SevenNet-0 (machine-learned potential) run on ordered SnS0.25Se0.375Te0.375 in Pmm2, ε_biax = +2% in the (010) plane finished: E(ε) − E(0) = 3.085 meV per atom, average in-plane stress (tensile positive) = 0.818 GPa
CHGNet 0.3.0 (machine-learned potential) run on ordered Hf0.25Ti0.75O2 in C2/m, under +1.5% shear between [100] and [010] finished: E(ε) − E(0) = 0.683 meV per atom, shear stress σ_s = 1.319 GPa
PET-OMat-S (machine-learned potential) run on rubidium hexafluorostannate (Rb2SnF6) in P-3, under +3.6% shear between [0001] and [1-100] finished: E(ε) − E(0) = 0.579 meV per atom, shear stress σ_s = 0.290 GPa
GGA-PBEsol run on SnSi3O8 in C2/m, -3% uniaxial strain along [010], other dimensions held (remark: doubtful) finished: E(ε) − E(0) = 16.82 meV per atom
GGA-PBE run on NaCl-type tin selenide, ε_biax = +1.2% in the (110) plane finished: E(ε) − E(0) = 2.251 meV per atom, average in-plane stress (tensile positive) = 1.080 GPa
LDA run on AuCuSn2 in P3m1, -1% uniaxial deformation along [0001] (remark: doubtful) finished: E(ε) − E(0) = 1.065 meV per atom
PBE+D3(BJ) run on WSSe in P-3m1, under +3% shear between [1-100] and [11-20] finished: E(ε) − E(0) = 4.762 meV per atom, shear stress σ_s = 2.729 GPa
PET-OMat-S (machine-learned potential) run on In2AlPAs2 in Imm2, +3% shear strain between [010] and [001] finished: E(ε) − E(0) = 3.070 meV per atom, shear stress σ_s = 1.248 GPa
GGA-PBEsol run on La2TaAsO8 in Cm, -1% biaxial strain in the (001) plane finished: E(ε) − E(0) = 0.954 meV per atom, average in-plane stress (tensile positive) = -1.072 GPa
CHGNet 0.3.0 (machine-learned potential) run on Zr3TaAl2C2 in P3m1, +0.75% uniaxial deformation along [0001] finished: E(ε) − E(0) = 0.297 meV per atom, longitudinal stress in uniaxial tension (+) or compression (−) = 0.778 GPa
GGA-PBEsol run on titanium dibromide (TiBr2), freestanding sheet, ε = +2.4% along the shortest lattice translation, zero transverse strain finished: E(ε) − E(0) = 4.133 meV per atom, uniaxial stress (tension positive) = 1.673 N/m
rev-vdW-DF2 run on GeSb2Se4, freestanding sheet, uniaxially strained in-plane by +2%, normal to a shortest lattice vector finished: E(ε) − E(0) = 1.988 meV per atom, uniaxial stress (tension positive) = 1.549 N/m
PET-MAD-S 1.6 (machine-learned potential) run on Pt3Cu2Hg3 in P4mm, +1% biaxial strain in the (001) plane, other dimensions held finished: E(ε) − E(0) = 2.425 meV per atom, average in-plane stress (tensile positive) = 2.236 GPa
GGA-PBEsol run on TaTi2C2Si in P3m1, +1.5% shear strain between [1-100] and [11-20] finished: E(ε) − E(0) = 1.012 meV per atom, shear stress σ_s = 1.817 GPa
PET-OMat-S+D3(BJ) (machine-learned potential) run on wurtzite indium nitride in P63mc, ε_biax = +1% in the (0001) plane finished: E(ε) − E(0) = 2.319 meV per atom, average in-plane stress (tensile positive) = 2.322 GPa
PET-MAD-S 1.6 (machine-learned potential) run on ordered W0.5Mo0.5Te2, freestanding sheet, +0.8% in-plane biaxial strain finished: E(ε) − E(0) = 1.443 meV per atom, average in-plane stress (tensile positive) = 0.780 N/m